Simulation summary

According to r²SCAN+rVV10, SnBaF4 in P4/nmm has an exfoliation energy normalised by in-plane area of 19.9 meV/Å^2.
At the r²SCAN level, Ga5In3Hg4S16 in I-4 shows a theoretical density of 4.89 g/cc, a decomposition energy (negative if stable) of 16 meV atom⁻¹ and a crystal binding energy relative to isolated atoms of 3.17 eV/atom.
At the PBEsol level, Al2O3: α-Al2O3 with 1 C and 1 N added, and 1 Al and 2 O removed, structure 06fa72 shows an energy change from the start of -1.02 eV.
According to r²SCAN+rVV10, C49 ZrSi2 has a net spin moment of 0.00 Bohr magnetons per atom.
At the PBEsol level, AlN: AlN with 1 O and 2 Si added, and 2 Al removed, in charge state −2, structure e42598 shows an energy change from the start of -0.59 eV.
At the PBEsol level, Ru: the Ru(0001) surface with 1 C, 1 Ru and 3 H added, structure 95068c shows an energy change from the start of -0.13 eV.
At the r²SCAN level, WTaRbO6 in Imma shows a net spin moment of 0.00 Bohr magnetons per atom.
According to r²SCAN, In4Rh4Sc in R-3m has a heat of formation of -0.66 eV/atom.
At the r²SCAN level, the Rh3La2Li(20-25) surface in R-3m shows a specific surface energy of 1.10 J m⁻².
At the r²SCAN level, the NiLu2BaO5(111) surface in P4/mbm (nonmagnetic calculation) (remark: may be polar) shows a specific surface energy of 1.60 J m⁻².
At the r²SCAN+rVV10 level, double perovskite BiNaCs2Cl6 shows a net spin moment of 0.00 Bohr magnetons per atom.
According to GGA-PBE, Be3Fe in Pm-3m has a net spin moment of 0.40 Bohr magnetons per atom.